According to SevenNet-0 (machine-learned potential), Ga5P2AsSb2 (Cm, monoclinic) (uniaxially strained by -4.5% along [001]) has an energy relative to the unstrained structure of 10.76 meV atom⁻¹ and a uniaxial normal stress (compression negative) of -3.065 GPa.

At the GGA-PBEsol level, Li2TaNbO6 (R3, rhombohedral) (ε_biax = +4.5% in the (0001) plane) (remark: doubtful: it includes the strain energy of another functional's geometry) shows an energy relative to the unstrained structure of 59.34 meV atom⁻¹.

At the SevenNet-0 (machine-learned potential) level, ScTlS2 (P6_3/mmc, hexagonal) (shear strain of +1.8% between the [0001] and [1-100] directions) shows an energy relative to the unstrained structure of 0.276 meV atom⁻¹ and a τ_shear of 0.212 GPa.

According to GGA-PBEsol, Fe9PtPdNi (Amm2, orthorhombic) (ε_biax = -3% in the (100) plane) (remark: doubtful) has an energy relative to the unstrained structure of 8.961 meV atom⁻¹.

According to MACE-MPA-0 (machine-learned potential), HfZrCN (P2/m, monoclinic) (uniaxially strained by -0.5% along [001]) has an energy relative to the unstrained structure of 0.419 meV atom⁻¹ and a uniaxial normal stress (compression negative) of -2.196 GPa.

According to PET-MAD-S 1.6 (machine-learned potential), SnSi3C4 (P3m1, trigonal) (ε_biax = +2.25% in the (0001) plane) has an energy relative to the unstrained structure of 17.43 meV atom⁻¹ and a half-trace of the in-plane stress tensor (compression negative) of 10.22 GPa.

At the PET-OMat-S (machine-learned potential) level, ZrNi6Si6 (P6/mmm, hexagonal) (uniaxially strained by +1.5% along [0001]) shows an energy relative to the unstrained structure of 2.865 meV atom⁻¹ and a uniaxial normal stress (compression negative) of 5.080 GPa.

At the GGA-PBEsol level, Bi-I (uniaxially strained by +1.5% along [1-100]) shows an energy relative to the unstrained structure of 1.157 meV atom⁻¹ and a uniaxial normal stress (compression negative) of 0.760 GPa.

According to r²SCAN, CoTiF6 (Fm-3m, cubic) (ε_biax = -1.5% in the (001) plane) (remark: not the ground state; doubtful: the cells may be in different spin or electronic states, so their differences needn't come from the stated change) has an energy relative to the unstrained structure of -40.01 meV atom⁻¹.

According to GGA-PBE, In4Ga3P2As5 (R3m, rhombohedral) (ε_biax = -2.4% in the (0001) plane) has an energy relative to the unstrained structure of 11.83 meV atom⁻¹ and a half-trace of the in-plane stress tensor (compression negative) of -3.062 GPa.

According to GGA-PBEsol, wurtzite-derived ZnSiN2 (uniaxially strained by -1% along [010]) has an energy relative to the unstrained structure of 0.983 meV atom⁻¹ and a uniaxial normal stress (compression negative) of -2.954 GPa.

According to PET-MAD-S 1.6+D3(BJ) (machine-learned potential), WS2 (P6_3/mmc, hexagonal) (ε_biax = -1.2% in the (0001) plane) has an energy relative to the unstrained structure of 5.355 meV atom⁻¹ and a half-trace of the in-plane stress tensor (compression negative) of -4.024 GPa.